Calculations on triclinic Ga7P2As2Sb3 (#1) with r²SCAN yield a length of lattice vector a of 4.108 Å, a unit-cell parameter b of 5.766 Å and a cell parameter along the c axis of 14.86 Å.

With r²SCAN, we obtain for neutral antisite iodine on the carbon sublattice (I_C) in monoclinic Ba2CN2I2 (#12) (28-site supercell) an average displacement of first-nearest-neighbor atoms away from the defect site of 0.468 Å and a greatest distance moved by any host atom of 0.512 Å.

With MACE-MPA-0 (machine-learned potential), we obtain for a chlorine substitutional on bromine (Cl_Br) (site 1 of 2) in rhombohedral CsYIn2Br6 (#146) (1 of 18 replaced) a ΔE_sub of -0.4 eV.

With PBEsol+SOC, we obtain for orthorhombic UMnO4 (#74) (remark: doubtful: the moment doesn't fit the electron count, so bands are partly filled on this k-mesh) a theoretical largest E_g near the Fermi energy of 0.298 eV and a theoretical E_gap (HOMO-LUMO) of 0.000 eV.

With WC, we obtain for a neutral silver interstitial (Ag_i) in orthorhombic Ba5Ag2Sn (#69) (32-site supercell) a mean density of states in a window of roughly ±0.4 eV centred on E_F of 0.838 states/eV per atom.

Calculations on neutral antisite barium on the lanthanum sublattice (Ba_La) in monoclinic BaLaAuTe3 (#11) (24-atom supercell, referenced to the pure elements) with GGA-PBEsol (remark: doubtful) yield a defect formation enthalpy ΔH_f of 0.9 eV.

With HSE, we obtain for the (100) surface of InRhO3 perovskite (t_film = 5.4 Å) a mean NN distance of 1.992 Å, a distance between the top and bottom atomic planes of the slab of 4.542 Å and a shortest nearest-neighbor distance of 1.918 Å.

Calculations on a neutral Ga-on-Zn antisite in ZnGaNO (Pmc21) (32-atom cell) with GGA-PBEsol yield a theoretical largest E_g near the Fermi energy of 1.130 eV and a theoretical E_gap (HOMO-LUMO) of 0.000 eV.

With r²SCAN, we obtain for a neutral Ni-on-As antisite in NiAsS (P213) (24-atom cell) a mean density of states in a window of roughly ±0.4 eV centred on E_F of 0.421 states/eV per atom, a spin polarization near E_F of -24.97 %, a total magnetic moment per cell of 5.904 μ_B and a max. atomic spin moment m_s of 1.118 μ_B.

With HSE, we obtain for the (110) surface of elpasolite K2NaCrF6 (t_film = 8.8 Å) a surface energy per unit area of 0.5 J/m2.

Calculations on the (110) surface of tetragonal WMo2Cr (#99) (t_film = 8.7 Å) with GGA-PBEsol yield a mean density of states in a window of roughly ±0.2 eV centred on E_F of 0.911 states/eV per atom.

Calculations on a 2D slab of alpha-titanium(III) chloride (1-layer slab) with LDA yield a total magnetic moment per atom of 0.2 Bohr magnetons per atom.